| formula | case | method | remark | result |
|---|---|---|---|---|
| Si(100)-(2×1), with one H on each dimer atom | etch step (*Si)2(*SiH)SiH + H2O2(g) → (*Si)2SiH(OH) + *SiH(OH) (H2O2 breaking the Si-Si dimer bond), 1.18 nm² cell | HSE06-D3(BJ)//r²SCAN+rVV10 | r2SCAN+rVV10 missed its lab check on barriers; a higher saddle may lie on the way; a lower path may exist; other bonds change too; the etchant has already bound at the start; the saddle covers only part of the step; the saddle may be that of another motion | backward reaction barrier 5.99 eV |
| bare m-HfO₂(1̄11) surface | etch step PF3(g) → F (on 1 Hf) + PF2 (on 2 Hf and 1 O) (PF3 breaking its P-F bond), surface area of 1.31 nm² per cell | rev-vdW-DF2//r²SCAN+rVV10 | not checked against measurements; the path starts from an adduct; the saddle covers only a later part of the step; the saddle covers only part of the step | backward reaction barrier 0.05 eV |
| InF₃(011̄2) facet | ligand transfer F* + AlCl(CH3)2 → Cl* + AlF(CH3)2, which hands Cl to a top In atom (originally bonded to 6 F), surface area of 1.17 nm² per cell | ωB97M-V//r²SCAN+rVV10 | r2SCAN+rVV10 missed its lab check on barriers; a higher saddle may lie on the way; a lower path may exist; other bonds change too; the barrier may be largely the molecule's release from another site; the saddle may be that of another motion | energy barrier of the back reaction from the adsorbed products 1.67 eV; effective activation energy Ea,eff (largest uphill climb from any state to a later one, desorption included) 2.66 eV |
| unsaturated bond on a Si atom bonded to three other Si atoms, close to the interface of SiO₂ on Si(001), model 3 | 0.8 Å into the Si from interface 2, total charge +1, reaction: Si-H + H in a bond of the channel → bare Si + H2 | HISS | one path at one site in one model; the H2 is bound to the site; the same calculation in HSE06 missed its lab check | activation energy for the reverse reaction, Ea,r 0.43 eV |
| F-terminated α-cristobalite SiO₂(101) (4.9 F nm⁻²) | etch step (*O)2SiF2 + ClF3(g) → (*O)SiF3 + *OClF2 (ClF3 breaking the Si-O back bond; once the site has reacted with 1 HF), simulation cell of 1.63 nm² | HSE06-D3(BJ)//r²SCAN+rVV10 | r2SCAN+rVV10 missed its lab check on barriers; a lower path may exist; other bonds change too | ΔE‡_rev 0.85 eV |
| unsaturated bond on a Si atom bonded to three C atoms, close to the interface of SiO₂ on 4H-SiC(112̄0) | 0.8 Å into the 4H-SiC from interface 2, total charge 0, reaction: Si-H → bare Si + H in a nearby bond | HSE06 | one path at one site in one model; the bonds that change differ from those named; an end point may not be fully relaxed; a higher saddle may be missing; more than one step, with one saddle converged; the path dips below its end; this method missed its lab check | activation energy for the reverse reaction, Ea,r 1.32 eV |
| a regular Si-O bond near the interface of amorphous SiO2 on amorphous InGaZnO4 (model 2) | 2.1 Å into the amorphous SiO2 from interface 1, total charge 0, reaction: Si-O + H2 → Si-H + H-O | r²SCAN | one path at one site in one model; may include a change elsewhere in the stack; not checked against measurements | activation energy for the reverse reaction, Ea,r 0.95 eV |
| 4H-SiC(0001) surface with each topmost Si atom terminated by one H atom | etch step (*C)SiH3 + H(g) → *C• + SiH4(g) (H• breaking the last Si-C back bond, from the Si side; once the site has reacted with 2 H2), simulation cell of 0.98 nm² | RPBE//r²SCAN+rVV10 | r2SCAN+rVV10 missed its lab check on barriers; a lower path may exist; may include the relief of strain in an etched pit; on the hexagonally stacked one of this polytype's two terraces; other bonds change too; semilocal DFT tends to lower or remove radicals' barriers | back-reaction barrier from an intermediate 2.76 eV |